Q: What does binary-encounter-Bethe (BEB) theory on Hartree-Fock orbitals with an ωB97M-V threshold give for gaseous BH2(OtBu) (name: (tert-butoxy)borane) (remark: not checked against measurements)?
A: The peak total electron-impact ionization cross section is 14.0 Å² and the electron energy at the peak of the ionization cross section is 80 eV.

Task: estimate the binary-encounter-Bethe (BEB) theory on Hartree-Fock orbitals with an ωB97M-V threshold result for gaseous Ir(acac)3 (name: tris(acetylacetonato)iridium) (remark: not checked against measurements; Hartree-Fock's electronic state may differ from DFT's).
Answer: peak total electron-impact ionization cross section 48.3 Å² and electron energy at the peak of the ionization cross section 82 eV

Q: What does binary-encounter-Bethe (BEB) theory on Hartree-Fock orbitals with an ωB97M-V threshold give for gaseous WO (name: tungsten monoxide) (remark: not checked against measurements; Hartree-Fock's electronic state may differ from DFT's; a ground state's spin is unsure)?
A: The peak total electron-impact ionization cross section is 6.37 Å² and the electron energy at the peak of the ionization cross section is 69 eV.

Q: What does binary-encounter-Bethe (BEB) theory on Hartree-Fock orbitals with an ωB97M-V threshold give for gaseous MgO (name: magnesium monoxide) (remark: not checked against measurements; spin-contaminated)?
A: The peak total electron-impact ionization cross section is 4.46 Å² and the electron energy at the peak of the ionization cross section is 60 eV.

Q: What does binary-encounter-Bethe (BEB) theory on Hartree-Fock orbitals with an ωB97M-V threshold give for gaseous AlH2(AsH3) (name: (arsine)dihydridoaluminium) (remark: not checked against measurements)?
A: The peak total electron-impact ionization cross section is 9.89 Å² and the electron energy at the peak of the ionization cross section is 52 eV.

Task: estimate the binary-encounter-Bethe (BEB) theory on Hartree-Fock orbitals with an ωB97M-V threshold result for gaseous GeCl4(NMe3) (name: tetrachloro(trimethylamine)germanium) (remark: not checked against measurements).
Answer: peak total electron-impact ionization cross section 25.0 Å² and electron energy at the peak of the ionization cross section 73 eV

Task: estimate the binary-encounter-Bethe (BEB) theory on Hartree-Fock orbitals with an ωB97M-V threshold result for gaseous MoMe(CO)2 (name: dicarbonyl(methyl)molybdenum) (remark: not checked against measurements; Hartree-Fock's electronic state may differ from DFT's).
Answer: peak total electron-impact ionization cross section 14.4 Å² and electron energy at the peak of the ionization cross section 78 eV

Q: What does binary-encounter-Bethe (BEB) theory on Hartree-Fock orbitals with an ωB97M-V threshold give for gaseous MoH (name: molybdenum monohydride) (remark: not checked against measurements; Hartree-Fock's electronic state may differ from DFT's)?
A: The peak total electron-impact ionization cross section is 6.71 Å² and the electron energy at the peak of the ionization cross section is 58 eV.